Q: What does DFT-r2SCAN give for tantalum on the platinum sublattice at the γ_us configuration for (111) slip by 1/6[11-2] in Pt (Fm-3m)?
A: The Bader charge of Ta at the site nearest the fault plane is 1.92 e, the d_min(Ta–X) at the site nearest the fault plane, X = any neighboring atom is 2.73 angstrom, the net atomic charge of Ta from Bader analysis, far from the fault is 1.92 e, the d_NN(Ta) far from the fault is 2.746 angstrom and the relaxation volume far from the fault is 1.5 Å³.

Q: What does r2SCAN on r2SCAN+rVV10 geometries give for a surface Ta atom (bonded to 5 N, and to O of the adsorbate; 0.4 Å below the adsorbate-free surface's top heavy atom) beside reacted SiMe3(OMe) (split into C3H9Si (on N) and CH3O (on Ta)) on clean c-TaN(100) with a distorted structure (coverage 0.65 per nm²) (remark: the thin slab distorts; the surface is metastable, as it has a lower form; other products may be lower)?
A: The ground-state QTAIM charge of Ta is 2.04 e and the Bader charge on core-ionised Ta, counting the hole's positive charge is 1.56 e.

Q: What does r2SCAN on r2SCAN+rVV10 geometries give for a surface Ta atom (bonded to 10 Ta, and to Si of the adsorbate; level with the adsorbate-free surface's top heavy atom) beside reacted SiMe3Cl (split into C3H9Si (on Ta) and Cl (on Ta)) on bare Ta(110) (coverage 0.81 per nm²) (remark: other products may be lower)?
A: The ground-state QTAIM charge of Ta is 0.09 e and the Bader charge on core-ionised Ta, counting the hole's positive charge is -0.66 e.

Task: estimate the DFT-r2SCAN result for the Ta_Zr-V_O complex in monoclinic O2Zr (P21/c) (charge -1, on the O site with 4 Zr at 2.15 to 2.27 Å, atom: Ta with 6 O at 2.01 to 2.22 Å, part of the defect) (remark: the vacancy's electrons may be shared out unevenly).
Answer: Ta Bader charge q (ground state) 1.72 e